DFT results

Q: What does transition-state theory on r2SCAN+rVV10 give for the reaction O-H* + Hf(NO3)4 → O-Hf(NO3)3* + HNO3 at a full inhibitor layer of acetylacetone (enol) (bound by Hacac + OH* → C5H7O2* + H2O; 3.3 per nm²) on amorphous HfO₂ with 6.7 OH/nm² (supercell area 1.19 nm², p_gas = 10 Pa) (remark: not checked against measurements; one patch of a glass that a learned potential made; the inhibitors move aside, over an unknown barrier; with estimated vibrations)?
A: The Arrhenius activation energy of desorption of the gaseous product (250 °C) is 0.81 eV, the log10 of the prefactor of desorption of the gaseous product in s⁻¹ (250 °C) is 17.5 and the log10 of the rate constant of desorption of the gaseous product in s⁻¹ (250 °C) is 9.6.

Task: estimate the transition-state theory on ωB97M-V//r2SCAN+rVV10 result for the reaction Co(CO)2* + H2 → Co(CO)(H2)* + CO on amorphous SiO₂ surface with an OH density of 4.1 nm⁻² and chemisorbed O-Co(CO)₂* formed when CoCp(CO)2 reacts at O-H* and releases CpH (supercell area 1.45 nm², p_gas = 10 Pa) (remark: not checked against measurements; one patch of a glass that a learned potential made; the precursor's own reaction is doubtful; the slab has a lower form).
Answer: Arrhenius activation energy of desorption of the gaseous product (250 °C) 0.15 eV and log10 of the rate constant of desorption of the gaseous product in s⁻¹ (250 °C) 12.9